LAK on r2SCAN geometries gives an O atom (bonded to 1 Ga and 3 Zn; 3.25 Å from the defect) at an O vacancy holding one H (charge +1; as H on metal; the missing O was bonded to 2 In and 2 Zn; nearest metals In at 1.9 Å, In at 2.4 Å, Zn at 2.8 Å, Zn at 2.8 Å and Zn at 3.0 Å) in non-crystalline InGaZnO4 formed by cooling at 270 kelvin per picosecond (remark: such values missed their lab check; a learned potential made the glass) a ¹⁷O NMR quadrupolar coupling parameter C_Q of 2.89 MHz.